According to PET-MAD-S 1.6+D3(BJ) (machine-learned potential), HgCsSb [P6_3/mmc] has a lowest optical phonon at the zone centre (negative if imaginary) of 28.11 cm⁻¹.

At the DFT (PBE) level, AlGaO3 [R3c] (-3% strain along the [0001] axis, no transverse cell relaxation) shows a lowest optical phonon at the zone centre (negative if imaginary) of 189.8 cm⁻¹.